magnesium nickel phosphide (MgNiP) [P$\bar{6}$m2] by TM => near-Fermi-level density of states (DOS, window half-width ≈ 0.2 eV) 0.401 states/eV per atom, average Fermi velocity 6.999 10⁵ m/s
NbRh$_2$Al intermetallic [Fm$\bar{3}$m] by hybrid DFT (HSE06) => near-Fermi-level density of states (DOS, window half-width ≈ 0.2 eV) 0.981 states/eV per atom, average Fermi velocity 2.495 10⁵ m/s
YAg$_5$ intermetallic [F$\bar{4}$3m] by DFT (PBEsol) => near-Fermi-level density of states (DOS, window half-width ≈ 0.2 eV) 0.551 states/eV per atom
V$_3$Ag intermetallic [Cmmm], keeping the V$_3$Zn lattice by DFT (r2SCAN) => near-Fermi-level density of states (DOS, window half-width ≈ 0.2 eV) 0.867 states/eV per atom, average Fermi velocity 3.295 10⁵ m/s, polarization-averaged intraband plasma energy 5.232 eV, ⟨ρλ⟩ (orientational average) 8.112 10⁻¹⁶ Ω m²
InGeTe$_2$ [R$\bar{3}$m] by optB88-vdW => near-Fermi-level density of states (DOS, window half-width ≈ 0.2 eV) 0.462 states/eV per atom, average Fermi velocity 6.811 10⁵ m/s
Hf$_3$S$_3$Se$_2$Te [P3m1] by DFT (LDA) => near-Fermi-level density of states (DOS, window half-width ≈ 0.2 eV) 0.196 states/eV per atom
In$_2$AgZn intermetallic [P4mm] by AM05 => near-Fermi-level density of states (DOS, window half-width ≈ 0.2 eV) 0.366 states/eV per atom
zirconium arsenide (Zr$_2$As) [I4/mmm], ε_[001] = +2%, uniaxial by DFT (LDA) => near-Fermi-level density of states (DOS, window half-width ≈ 0.2 eV) 0.618 states/eV per atom
strontium copper silver arsenide (Sr$_3$CuAg$_2$As$_3$) [R32] by r²SCAN+D4 => near-Fermi-level density of states (DOS, window half-width ≈ 0.2 eV) 0.131 states/eV per atom
tin cadmium telluride (Sn$_4$CdTe$_5$) [I4], keeping the Sn$_4$GeTe$_5$ lattice by MVS => near-Fermi-level density of states (DOS, window half-width ≈ 0.2 eV) 0.082 states/eV per atom
ordered SiSe$_{1.5}$S$_{0.5}$ [Fmm2] by hybrid DFT (HSE06) => near-Fermi-level density of states (DOS, window half-width ≈ 0.2 eV) 0.108 states/eV per atom
strontium silver lead sulfide (SrAg$_2$PbS$_4$) [I222], keeping the SrAg$_2$GeS$_4$ lattice by DFT (r2SCAN) => near-Fermi-level density of states (DOS, window half-width ≈ 0.2 eV) 0.490 states/eV per atom
calcium aluminum fluoride (CaAlF$_6$) [Fm$\bar{3}$m] by hybrid DFT (HSE06) => near-Fermi-level density of states (DOS, window half-width ≈ 0.2 eV) 1.219 states/eV per atom
nickel telluride (NiTe$_5$) [Cmmm], at 1.5 GPa by r²SCAN-L => near-Fermi-level density of states (DOS, window half-width ≈ 0.2 eV) 0.444 states/eV per atom
Ti$_2$NiAg intermetallic [P4/mmm], keeping the Sc$_2$NiAg lattice by HSE12s => near-Fermi-level density of states (DOS, window half-width ≈ 0.2 eV) 0.481 states/eV per atom, near-E$_F$ spin polarization 12.10 %, maximum site-projected spin moment 1.112 μB
PdPt$_3$Zn$_4$ intermetallic [P4/mmm] by DFT (r2SCAN) => near-Fermi-level density of states (DOS, window half-width ≈ 0.2 eV) 0.187 states/eV per atom